Calculated properties

Compound, Symmetry, Case, Method, Density of states N(E) averaged over approximately EF ± 0.2 eV [states/eV per atom]
Mn5VTa4(101), P4/mmm, t_film = 5.9 Å, HSE06 hybrid DFT, 0.304